DFT results

According to B2GP-PLYP-D3(BJ)//ωB97X-D3(BJ), the gas-phase dissociative ionization e⁻ + GeMe3(NC4H8) → GeMe2(NC4H8) + CH3⁺ + 2 e⁻ (ligand: pyrrolidino) (remark: not checked against measurements) has a reaction threshold energy from thermochemistry at 0 K of 13.03 eV.

At the B2GP-PLYP-D3(BJ)//ωB97X-D3(BJ) level, the dissociative (e,2e) reaction of gas-phase ZrH2 leading to neutral ZrH and the H⁺ ion (remark: not checked against measurements; a ground state's spin is unsure) shows a reaction threshold energy from thermochemistry at 0 K of 16.57 eV.